DFT results

With PET-OMAD-S (machine-learned potential), we obtain for PbRhNb in No. 216 a ΔEf of -0.16 eV/atom.
Calculations on VRbSe2 in No. 119 with SevenNet-0 (machine-learned potential) yield a bulk modulus B0 of 22 GPa.
With DFT (LDA), we obtain for MnCo2Al in Fm-3m a total magnetic moment per atom of 1.00 Bohr magnetons per atom. Experimentally, MnCo2Al (Fm-3m) has a saturation moment per atom of 1 μB.
With DFT-HSE06, we obtain for Zr2Ge in No. 129 (remark: without LO-TO splitting) a maximum zone-center phonon frequency (no LO-TO splitting) of 270 1/cm.
With Stillinger-Weber (force field), we obtain for Cd4SSeTe2 in No. 160 (+1% (0001) biaxial strain) a mean atomic volume of 30.3 Å^3/atom.
With DFT-PBEsol, we obtain for NaK2OBr in No. 123 a bulk modulus B0 of 25 GPa.
With vdW-DF-C09, we obtain for HfMoNiSi2 in I-4m2 (on the lattice of HfCoNiSi2) a DOS within ~0.2 eV of EF of 0.677 states/eV per atom.
With DFT-HSE06, we obtain for SrBa2O3 in No. 63 (under an applied pressure of 6 GPa) a calculated bandgap energy of 3.96 eV.
With DFT (LDA), we obtain for ZrHf2S2Se2Te2 in No. 12 a DOS within ~0.4 eV of EF of 0.210 states/eV per atom.
Calculations on Al2Ru3Ta in No. 123 with DFT (LDA) yield a ΔEf of -0.65 eV/atom.
With DFT-r2SCAN, we obtain for Al3GaN4 in No. 160 (remark: without LO-TO splitting) a maximum zone-center phonon frequency (no LO-TO splitting) of 844 1/cm.
Calculations on YInSe2 in R3m with SevenNet-l3i5 (machine-learned potential) yield a mean atomic volume of 29.8 Å^3/atom.
With DFT-PBEsol, we obtain for Tl2GeSeTe in No. 11 a bulk modulus B0 of 20 GPa.
Calculations on Y2NiAg in Amm2 (+6.75% shear strain between [001] and [100]) with MACE-MPA-0 (machine-learned potential) yield a softest optical mode frequency at q = 0 (negative if unstable) of 80.85 1/cm.
Calculations on Mo3NiSe8 in No. 148 with MACE-MPA-0 (machine-learned potential) yield a Voigt–Reuss–Hill shear modulus of 44.93 GPa, an aggregate Young's modulus Y (VRH) of 116.8 GPa, a stiffness matrix element C11 of 155.7 GPa, a stiffness matrix element C12 of 67.66 GPa, a stiffness matrix element C13 of 67.56 GPa and a stiffness matrix element C33 of 155.4 GPa.
Calculations on AgMgCsS2 in No. 67 (-1.5% (010) biaxial strain) with DFT-HSE06 (remark: without LO-TO splitting) yield a maximum zone-center phonon frequency (no LO-TO splitting) of 389 1/cm.
Calculations on Zn4Mg3S5Se2 in No. 160 with PBEsol+D3 yield a calculated lowest direct bandgap of 1.961 eV.
With DFT-r2SCAN, we obtain for Sn5GeSi4C2 in No. 8 (under biaxial strain of +2% in the (001) plane, other dimensions fixed) (remark: without LO-TO splitting) a maximum zone-center phonon frequency (no LO-TO splitting) of 755 1/cm.
With PBEsol+SOC, we obtain for CuSnF6 in P-1 a total magnetic moment per atom of 0.12 Bohr magnetons per atom.
With DFT-PBEsol, we obtain for GaTaO4 in C2/m a softest optical mode frequency at q = 0 (negative if unstable) of 84.71 1/cm, an orientationally averaged electronic relative permittivity εr,∞ of 4.276, an isotropic average of the lattice thermal conductivity tensor at 300 K of 8.326 W m-1 K-1, an average lattice thermal conductivity of the isotopically pure crystal at 300 K of 8.336 W m-1 K-1 and an orientationally averaged refractive index in the long-wavelength limit of 2.068.
With DFT (LDA), we obtain for Mg3Hg2Se3Te2 in Cm (remark: doubtful: the gap is so narrow that the bands may be inverted) a harmonic average of the effective mass of holes over crystal directions of 0.388 mₑ.
Calculations on SiC in No. 44 (-0.8% (100) biaxial strain) with evGW0@r2SCAN yield a calculated bandgap energy of 1.28 eV. Experimentally, unstrained SiC (phase not stated) has a band gap of 2.3 eV (298 K, one of two polymorphs).
With DFT-r2SCAN, we obtain for SiS2 in P3221 (at 1.5 GPa) a static dielectric constant ε0 of 8.3.
With DFT-PBEsol, we obtain for GaAg2BSe4 in No. 82 (remark: without LO-TO splitting) a maximum zone-center phonon frequency (no LO-TO splitting) of 542 1/cm.
Calculations on CuAuAgIn in I-4m2 with DFT-r2SCAN yield a softest optical mode frequency at q = 0 (negative if unstable) of 88.58 1/cm.
Calculations on ZnCu2GeTe3S in No. 8 with DFT-PBEsol (remark: without LO-TO splitting) yield a maximum zone-center phonon frequency (no LO-TO splitting) of 304 1/cm.
With HISS, we obtain for SrTiSi2O7 in Cmcm a calculated lowest direct bandgap of 6.943 eV.
With DFT-r2SCAN, we obtain for SrCuPtGa2 in I-4m2 (remark: doubtful: two programs disagree under PBEsol) a lattice constant a of 4.367 Å.
With DFT-HSE06, we obtain for KNaS in No. 129 a ΔEf of -0.93 eV/atom.
With DFT-HSE06, we obtain for PdV5 in No. 123 (remark: without LO-TO splitting) a maximum zone-center phonon frequency (no LO-TO splitting) of 316 1/cm.
With PET-MAD-S 1.6 (machine-learned potential), we obtain for Ga2Te5 in No. 87 (+2.4% (001) biaxial strain) a mean atomic volume of 33.7 Å^3/atom.
With DFT-r2SCAN, we obtain for BiO2 in No. 15 (+3% uniaxial strain parallel to [001]) a distance from oxygen to the furthest atom in its first coordination sphere of 2.340 Å and an average lateral strain of -0.217 %.